Computed values

When Ca₂GeSiZn₂ (space group P6̄m2) is calculated with LDA, the density of states within about 0.2 eV of the Fermi level is 0.227 states/eV per atom, the shear modulus (Hill average) is 46.78 GPa, the Young's modulus (Hill average) is 111.7 GPa, the elastic constant C11 is 166.0 GPa, the elastic constant C12 is 37.52 GPa and the elastic constant C13 is 33.61 GPa.